DFT results

crystal, space group, theory, result
Hf4Ga2CN, P-3m1, r²SCAN, Hf 5d PDOS at E_F (states/eV/Hf atom) 0.53; Ga 4s PDOS at E_F (states/eV/Ga atom) 0.016; Ga 4p PDOS at E_F (states/eV/Ga atom) 0.15; C 2p PDOS at E_F (states/eV/C atom) 0.039; N 2p PDOS at E_F (states/eV/N atom) 0.032
La₄Mg intermetallic, R3̄m, r²SCAN, width of the photon-energy range with hyperbolic dispersion 0.00 eV; mean imaginary dielectric constant ε₂ due to interband transitions at wavelengths of 800 to 2500 nm 52
Cs₂Ag₂ZrSe₂S₂, C2, HSE, theoretical bandgap energy 2.89 eV
hafnium cobalt germanide (HfCoGe), Pnma, r²SCAN, mean atomic volume 15.1 Å3/atom
scandium rhodium antimonide (Sc₃Rh₄Sb), R3̄m, r²SCAN, DOS at E_F 0.67 per eV per atom
C₁₆H₂₀Br₄CdN₆O₈, P1̄, r2SCAN+rVV10 shifted to the HSE06 gap, RI (long-wavelength limit) 1.73; high-frequency dielectric constant 3.01; index of refraction n for 589 nm light 1.77; Δn (long-wavelength limit) 0.204; birefringence value (Δn) at λ = 589 nm 0.228; Abbe's number 30
barium rhodium phosphide (BaRh₅P₃), Cmcm, r²SCAN, ω_p 1.97 eV; rms Fermi velocity ⟨v_F²⟩^(1/2) 2.68 ×10⁵ m/s; figure of merit ρ_0λ 36.4 ×10⁻¹⁶ Ω m²; minimum unscreened plasma frequency 1.80 eV; maximum Drude plasma frequency 2.16 eV; ρλ product along the best axis 31.5 ×10⁻¹⁶ Ω m²
SrMnSbF, P4/nmm, r²SCAN, Mn 3d orbital occupancy per atom 5.5; centre of gravity of the occupied Mn 3d states with respect to the top of the valence band -3.16 eV; Sb 5s orbital occupancy per atom 1.7; centre of gravity of the occupied Sb 5s states with respect to the top of the valence band -9.25 eV; Sb 5p orbital occupancy per atom 4.5; centre of gravity of the occupied Sb 5p states with respect to the top of the valence band -2.24 eV
CrPt6Cu, Fm-3m, r²SCAN, incompressibility 240 GPa
barium aluminum fluoride (Ba₃AlF₉), Pnma, r2SCAN + SOC, spin splitting ΔE_VB 0.00 meV; valence-band spin-splitting coefficient α 0.00 eV Å; CB spin splitting 0.00 meV; coefficient α of the linear-in-k spin splitting in the conduction band 0.00 eV Å
La₅Ag₄Au intermetallic, P4/mmm, r²SCAN, average partial charge on lanthanum by Bader partitioning 1.36 e; average partial charge on silver by Bader partitioning -1.30 e; average partial charge on gold by Bader partitioning -1.59 e
aluminum germanide (AlGe), Imm2, r²SCAN, elastic stiffness constant C44 58.0 GPa; elastic stiffness constant C55 45.9 GPa; elastic stiffness constant C66 10.0 GPa
Ti3RhP2, P-4m2, r²SCAN, average partial charge on titanium by Bader partitioning 1.37 e; average partial charge on rhodium by Bader partitioning -0.90 e; average partial charge on phosphorus by Bader partitioning -1.60 e
uranium copper germanide (UCuGe), P6̄m2, r²SCAN, J_s 0.59 T; spin polarization at the Fermi level 93 %
strontium lead selenide (SrPb₂Se₃), Immm, r2SCAN shifted to the HSE06 gap + SOC, "theoretical onset–gap separation (E_onset − E_gap) 0.08 eV; direct-transition absorption onset at α = 10 × 10⁴ cm⁻¹ 1.68 eV; linear absorption coefficient (direct transitions, 589 nm) 23 per μm; ideal solar cell efficiency for a 0.5 μm thick absorber with direct absorption only 30.4 %"
La6As2P3Se, C2/m, r2SCAN+rVV10, minimum lanthanum–phosphorus bond distance d_min 2.99 Å; minimum lanthanum–arsenic bond distance d_min 3.05 Å; minimum lanthanum–selenium bond distance d_min 3.11 Å
BaGeTeO₆, P3̄1c, r2SCAN shifted to the HSE06 gap, RI (long-wavelength limit) 1.79; high-frequency dielectric constant 3.20; index of refraction n for 589 nm light 1.81; Δn (long-wavelength limit) 0.023; birefringence value (Δn) at λ = 589 nm 0.025; Abbe's number 49
HfNb3C2As2, P3m1, r²SCAN, imaginary dielectric function ε_2 (interband only) at 0.5 eV 49; imaginary dielectric function ε_2 (interband only) at 0.75 eV 29; imaginary dielectric function ε_2 (interband only) at 1 eV 30; imaginary dielectric function ε_2 (interband only) at 1.25 eV 31; imaginary dielectric function ε_2 (interband only) at 1.5 eV 29; imaginary dielectric function ε_2 (interband only) at 2 eV 22
Zr₄V₄Ni₃Ru intermetallic, Amm2, r²SCAN, Ru 4d orbital occupancy per atom 7.3; DOS-weighted average of E − E_F over occupied Ru 4d states -2.89 eV
Y₄C₂F, Imma, r²SCAN, ΔH_f -1.20 eV per atom
Ca₃Zn₂In intermetallic, Cmmm, r²SCAN, In NQCC (absolute value) 69.3 MHz; maximum indium nuclear quadrupole resonance (NQR) frequency 11.5 MHz
ordered Ba₀.₅Sr₀.₅Ga₂, P6/mmm, r²SCAN, principal component of the electric field gradient at the barium site -5.24 ×10²¹ V/m²; electric field gradient asymmetry η at the barium nucleus 0.00; Ba NQCC (absolute value) 29.9 MHz; maximum barium nuclear quadrupole resonance (NQR) frequency 15.0 MHz; principal component of the electric field gradient at the strontium site -0.89 ×10²¹ V/m²; electric field gradient asymmetry η at the strontium nucleus 0.00
Y₂(CO₃)₂(C₂O₄)·2H₂O, Cmcm, r2SCAN+rVV10, electron effective mass for density of states calculations 8.9 mₑ; conduction-band effective DOS at 300 K 6.6e+20 per cm³; CB1–CB2 separation 0.00 eV; m_h 5.0 mₑ; hole DOS mass m_dh 6.1 mₑ; valence band effective density of states N_v at 300 K 3.7e+20 per cm³
lanthanum gold tin telluride (LaAuSnTe₃), P2₁/m, r2SCAN+rVV10, hull distance 86 meV per atom; atomization energy per atom 4.00 eV per atom; density 7.44 g/cm^3; formation energy with SOC -0.822 eV per atom